Calculated properties

At the revPBE level, Sn substituting for In (site 6 of 6) in In$_{6}$N$_{5}$P (#156) (16.7% Sn) shows a density of states within about 0.4 eV of the Fermi level of 0.151 states/eV per atom. According to PBEsol+D3, a sheet of PbHgSe2 (R3m) (1 layer) (remark: doubtful: it includes the strain energy of another functional's geometry) has a formation energy of -0.05 eV per atom. According to PBEsol, a neutral Hf-site vacancy in HfZrMo$_{2}$Si$_{2}$ (#26) (24-atom cell, from the pure elements) has a formation energy of 4.19 eV. At the PBEsol level, WTaGe$_{2}$Si$_{2}$ (#22) shows a volume of 14.7 Å³ per atom. At the MACE-MPA-0 (machine-learned potential) level, the (11$\bar{2}$0) surface of LiGaGe (#186) (8.4 Å film) shows a surface energy of 0.58 J/m². According to LDA, a sheet of HfSSe (P3m1) (1 layer) has an electron affinity of 5.30 eV. In the lab, AlAs (F-43m) shows a band gap of 2.16 eV (298 K). According to HSE06, zinc-blende aluminum arsenide (#216) has a calculated band gap of 2.18 eV. According to BLYP, a neutral O vacancy in K2TaNbO6 (Fm-3m) (30-atom cell, from the pure elements) (remark: doubtful: it includes the strain energy of another functional's geometry) has a formation energy of 5.77 eV. At the r2SCAN level, VOTe (Cmmm) shows a net magnetic moment of 0.50 μB per atom. According to PBE, Mn substituting for Cu in CuCo$_{2}$BiO$_{4}$ (#2) (1 in 4) (remark: doubtful: it includes the strain energy of another functional's geometry) has a substitution energy of -0.66 eV. At the r2SCAN level, SrBiSbO$_{6}$ (#149) shows a formation energy of -1.78 eV per atom. At the HSE06@PBE level, the (11-20) surface of Cd2SeTe (P3m1) (4.4 Å film) shows a calculated smallest direct gap of 2.915 eV. According to PBEsol, a (11$\bar{2}$0)-oriented film of Ga$_{2}$AlP$_{2}$Sb (about 8 Å thick (on the ordered crystal's own axes), with As for the outermost Sb) has a mean distance to the nearest neighbour of 2.381 Å, a height between the outermost atoms of 6.722 Å and a distance from a replaced site to the nearest atom of the rest of the film of 2.432 Å. At the PBE+D3(BJ) level, P substituting for S in In$_{3}$GaSe$_{3}$S (#156) (1 in 4) (remark: doubtful: the moment doesn't fit the electron count, so bands are partly filled on this k-mesh) shows a net spin moment of the cell of 0.557 μB and a largest spin moment on one atom of 0.063 μB. According to PET-MAD-S 1.6 (machine-learned potential), TaNb3P4 (C2) has a transverse speed of sound in a polycrystal of 3.586 km/s and an elastic Debye temperature of 471.6 K. At the PBE level, a (110)-oriented film of Co (cobalt) (about 9 Å thick, with Pd for the outermost Co) shows a net magnetic moment of 1.32 μB per atom.